Computed values

- Nb₄W₂CoPt (space group R3̄m, No. 166): DFT (PBEsol) magnetic moment per atom 0.13 μB per atom
- MnGa2Se4 (space group I-4), +1% uniaxial strain along [001], other dimensions held: DFT-LDA magnetic moment per atom 0.71 μB per atom
- MnRhCoSi (space group F-43m), -1% biaxial strain in the (001) plane: WC magnetic moment per atom 1.25 μB per atom
- Fe₂In (space group P3̄m1, No. 164), at the lattice parameters of Fe₂Al: HSE06 hybrid DFT magnetic moment per atom 1.75 μB per atom